| formula | symmetry | functional | result |
|---|---|---|---|
| KAt | P63/mmc | DFT-PBEsol | energy relative to the rocksalt structure 57.21 meV/atom |
| ScTa2Ga4 | I4/mmm | vdW-DF-cx | computed band gap 0.00 eV |